We ran DD-PBE0 on HSE06 geometries on the Nᵢ-Nb(Hf) associate in m-HfO₂ (charge -1, spin 1/2, about C1 symmetry, nucleus: Nb with 7 O at 2.00 to 2.33 Å and 1 N at 2.10 Å, part of the defect and with the most spin) (remark: transition-metal guests' couplings missed their lab check; this charge is never the stable one; much of the isotropic part may be the PAW potential's error; the PAW potential put a test molecule's isotropic part far off; the orbital term is left out, and may be large) and found that its isotropic part of the ⁹³Nb hyperfine tensor is -253 MHz.

When the Nb(Zr)-Hf(Zr) associate in monoclinic ZrO₂ (P2₁/c) (charge -1, spin 1, about C1 symmetry, nucleus: Nb with 7 O at 2.11 to 2.28 Å, part of the defect and with the most spin) is calculated with DD-PBE0 on HSE06 geometries (remark: transition-metal guests' couplings missed their lab check; much of the isotropic part may be the PAW potential's error; the PAW potential put a test molecule's isotropic part far off; the orbital term is left out, and may be large), the isotropic part of the ⁹³Nb hyperfine tensor is -236 MHz.